DFT results

When IrPtNiSi3 in R3m is calculated with r2SCAN, the mass density is 9.867 g/cc, the mean nearest-neighbor separation is 2.327 Å, the a-axis lattice constant is 3.661 Å, the length of lattice vector c is 23.06 Å and the mean bond length between the Ir site and its 8 nearest neighbours is 2.596 Å.
When CsPOBrCl3 in P1 is calculated with PET-OMAD-S (machine-learned potential) (remark: without LO-TO splitting), the highest Γ-point phonon frequency is 1180 cm⁻¹.
When YAlO3 in P21/m is calculated with TPSS, the computed energy gap is 4.7 eV.
We ran r2SCAN on ScPt2Si2 in I4/mmm (fixed ScNi2Si2 cell) and found that its mean nearest-neighbor separation is 2.334 Å and its mean bond length between the Pt site and its 4 nearest neighbours is 2.325 Å.
We ran r2SCAN on NaCsSeO4 in I-4 and found that its E_f is -1.5 eV/atom.
When Ca4Sn2Te3Se3 in C2/m is calculated with PET-OMat-S (machine-learned potential), the GH is 24.41 GPa, the isotropic Young's modulus in the Voigt–Reuss–Hill (VRH) scheme is 61.13 GPa, the highest Γ-point phonon frequency of the simulation cell is 228.1 cm⁻¹, the enthalpy of mixing ΔH_mix from the P-3m1 end members Ca2SnTe3 and Ca2SnSe3 is 24.68 meV per atom, the Poisson's ratio (Hill) is 0.252 and the aggregate compressional wave velocity VP is 3.974 km/s.
We ran PET-OMat-S (machine-learned potential) on Zr3VC2N2 in R-3m (remark: not the ground state) and found that its GH is 147.3 GPa, its isotropic Young's modulus in the Voigt–Reuss–Hill (VRH) scheme is 362.5 GPa, its elastic stiffness coefficient c11 is 407.7 GPa, its elastic stiffness coefficient c12 is 131.2 GPa, its elastic stiffness coefficient c13 is 129.8 GPa and its elastic stiffness coefficient c33 is 419.0 GPa.
We ran HSE06 on SrMgPtGe2 in I-4m2 and found that its E_f is -0.7 eV/atom.
We ran HISS on SnTe in P63mc and found that its computed energy gap is 0.0 eV. When SnTe (Fm-3m) is measured, the band gap is 0.3 eV (0 K).
We ran HSE06 on Be3ZnSe4 in P-43m (under 7.5 GPa) and found that its lowest Γ-point phonon frequency excluding acoustic modes (imaginary reported as negative) is 102.3 cm⁻¹.
When RhCuTe4 in P2/m (+0.8% strain applied along the [100] axis) is calculated with HSEsol, the near-Fermi-level density of states (DOS, window half-width ≈ 0.2 eV) is 0.238 states/eV per atom.
When Ta8MnMo in P-1 (under 2.5 GPa) is calculated with MACE-MPA-0 (machine-learned potential), the cell volume per atom is 17 Å^3/atom.
When NaLiLaYTe4 in P2/m is calculated with PBEsol, the incompressibility is 32 GPa.
We ran GW (G0W0@r²SCAN) on ScSeF in C2/m (+0.75% biaxial strain parallel to (001)) and found that its computed energy gap is 3.3 eV.
We ran PET-OMat-S (machine-learned potential) on Be2PbS3 in P-3m1 and found that its cell volume per atom is 16 Å^3/atom.
We ran r²SCAN+SOC on CsPbCl3 in Cmcm and found that its E_f is -1.7 eV/atom.
When MgY2SiO6 in R-3 is calculated with LDA (remark: doubtful), the hole effective mass (harmonic mean over directions) is 1.936 m₀.
We ran SCAN on In3AlAs3Sb in R3m (remark: doubtful: it includes the strain energy of another functional's geometry) and found that its E_f is -0.3 eV/atom.
When Cu2ZnBr4 in I-42m is calculated with DD-PBE0, the computed energy gap is 3.5 eV.
When TiTaMo2 in Fm-3m is calculated with r2SCAN, the cell volume per atom is 16 Å^3/atom.
We ran HISS on L12 Pt3Mg and found that its near-Fermi-level density of states (DOS, window half-width ≈ 0.4 eV) is 0.588 states/eV per atom and its highest Γ-point phonon frequency of the simulation cell is 288.2 cm⁻¹.
When CrAu3 in Pm-3m is calculated with PBEsol, the lowest Γ-point phonon frequency excluding acoustic modes (imaginary reported as negative) is 87.00 cm⁻¹.
We ran PBEsol on MgHf3N4 in Pm-3m and found that its electron-phonon resistivity at 300 K is 13 μΩ·cm.
We ran PBEsol on ZnCo2Ga in Fm-3m and found that its computed energy gap is 0.0 eV.
When LiCaRuGa3 in R3m (+0.75% biaxial strain parallel to (0001)) is calculated with PBEsol, the lowest Γ-point phonon frequency excluding acoustic modes (imaginary reported as negative) is 106.5 cm⁻¹.
We ran r2SCAN on In2P2S2TeSe5 in P1 and found that its mean shortest distance from Te to any other atom is 2.455 Å.
We ran PET-OMat-S+D3(BJ) (machine-learned potential) on KN3 in R-3m (+4.5% shear strain between [1-100] and [11-20]) and found that its total energy per atom referenced to zero strain is 0.751 meV per atom and its σ_shear is 0.235 GPa.
We ran r²SCAN+SOC on VCu3 in Pm-3m and found that its net spin moment is 0.8 Bohr magnetons per atom.
We ran MACE-MPA-0 (machine-learned potential) on Gd2Si2O7 in C2/m (-0.75% biaxial strain parallel to (100)) (remark: without LO-TO splitting) and found that its highest Γ-point phonon frequency is 1019 cm⁻¹.
When LaSeF in P63mc is calculated with rMGGAC, the conduction-band effective mass is 1.52 m₀.
When CuHf3N4 in Pm-3m is calculated with r2SCAN, the E_f is -1.4 eV/atom.
When Al4P2AsSb in Amm2 is calculated with PBEsol (remark: without LO-TO splitting), the highest Γ-point phonon frequency is 412 cm⁻¹.